compound  space group  system  functional  remark  result  measured
TiPd3Zn2 (110) surface  No. 123  t_film = 8.1 Å  PBEsol+DMFT  -  max. long-lived d moment (PM state) 0.773 Bohr magnetons; max. instantaneous d moment 1.792 Bohr magnetons; quasiparticle mass enhancement 1.386  -
Pt5Se3S  P1  -  r²SCAN  -  formation enthalpy -0.4 eV atom⁻¹  -
B2NP  R3m  (11-20) surface, 4.4 Å film  GGA-PBEsol  -  work function 5.4 eV  -
Ti4Nb4Si5Ge3  Pm  -  r²SCAN  -  cell parameter a 8.827 angstrom; cell parameter along the b axis 3.587 angstrom; unit-cell parameter c 8.857 angstrom  -
Ga3Al4P6As  No. 160  neutral vacant gallium site (next to 3 As and 1 P), 56-atom simulation cell, with respect to the elemental phases  vdW-DF-C09  doubtful: it includes the strain energy of another functional's geometry  E_form 3.1 eV  -
tetragonal SrTiO3  I4/mcm  Se substituting for Ti, 1 in 8  AM05  doubtful: it includes the strain energy of another functional's geometry  energy of substitution 9.0 eV  -
Ru2IrSi3  P4/mmm  (110) surface, 6.3 Å film  r²SCAN  -  average nearest-neighbor distance 2.469 angstrom; vertical distance between the film's topmost and bottommost nuclei 4.329 angstrom; minimum distance between any two atoms 2.389 angstrom  -
A-type Y2O3  -  selenium-for-oxygen substitution (6-fold site), 1-in-27 replacement  r2SCAN+rVV10  -  computed largest energy gap near the Fermi level 3.967 eV; computed energy separation between the highest filled and lowest empty states 3.967 eV  undoped Y2O3 (cubic, Ia-3): band gap 5.6 eV
In2O3 (010) surface  No. 60  t_film = 8.3 Å  SevenNet-0 (machine-learned potential)  -  surface formation energy 1.1 J/m²  -
Hf2V3Pt  R-3m  -  r²SCAN  -  cell parameter a 5.079 angstrom; unit-cell parameter c 13.10 angstrom  -
Nb3VN4 (11-20) surface  No. 156  t_film = 7.8 Å  r²SCAN  -  work function 3.8 eV  -
MoWFe4Pt6  No. 139  -  TM  -  computed E_g 0.0 eV  -